Q: What does rev-vdW-DF2 give for tetragonal EuOI (space group P4/nmm)?
A: The net spin moment is 2.00 Bohr magnetons per atom.

Q: What does SCAN give for Ta2RuCo (space group P4/mmm)?
A: The DOS near EF (about ±0.4 eV) is 0.620 states/eV per atom and the largest on-site spin moment is 1.630 μB.